[hybrid DFT (HSE06)] KI (Fm-3m): calculated E_g = 5.03 eV [experiment: band gap 6.0 eV (rocksalt)]
[DFT (r2SCAN)] TiTa2Se4 (#12): calculated E_g = 0.00 eV
[hybrid DFT (HSE06)] Rb3LiCo2Br8 (#164): calculated E_g = 4.06 eV
[hybrid DFT (HSE06)] Li8Sb2Te (#71): calculated E_g = 1.43 eV
[hybrid DFT (HSE06)] YMgNpO6 (#163): calculated E_g = 2.94 eV
[DFT (r2SCAN)] TaNbNi (#46): calculated E_g = 0.00 eV
[hybrid DFT (HSE06)] RbBr2F (P4/mmm): calculated E_g = 2.76 eV
[hybrid DFT (HSE06)] Rb4ScPu3S8 (#166): calculated E_g = 2.15 eV
[hybrid DFT (HSE06)] NaBePO4 (#82): calculated E_g = 7.79 eV
[hybrid DFT (HSE06)] CaMnC (#129): calculated E_g = 0.00 eV
[hybrid DFT (HSE06)] LiTl3V2Cl9 (C2/m): calculated E_g = 0.65 eV
[r2SCAN+rVV10] Cs6Au3H2Cl (#12): calculated E_g = 2.31 eV
[hybrid DFT (HSE06)] Mn12O7F17 (#1): calculated E_g = 1.53 eV
[hybrid DFT (HSE06)] InCr(BF4)2 (#12): calculated E_g = 1.19 eV
[GW (G0W0@r2SCAN)] SrGe2O5 (C2/c): calculated E_g = 5.17 eV
[hybrid DFT (HSE06)] KIn3Cl6 (#14): calculated E_g = 3.54 eV
[hybrid DFT (HSE06)] Cd2OS (#36): calculated E_g = 1.07 eV
[DFT (r2SCAN)] Tl2CuInF6 (Fm-3m): calculated E_g = 0.99 eV
[hybrid DFT (HSE06)] CrHfN2 (#141): calculated E_g = 0.00 eV
[DFT (r2SCAN)] La3In3Ga (#12): calculated E_g = 0.00 eV
[hybrid DFT (HSE06)] TiF4 (#15): calculated E_g = 7.25 eV
[hybrid DFT (HSE06)] Sc4CSe3 (Cmmm): calculated E_g = 0.00 eV
[hybrid DFT (HSE06)] KTcBrCl6 (#5): calculated E_g = 2.89 eV
[hybrid DFT (HSE06)] ErNbO4 (C2/c) (remark: 4f levels left out): calculated E_g = 5.23 eV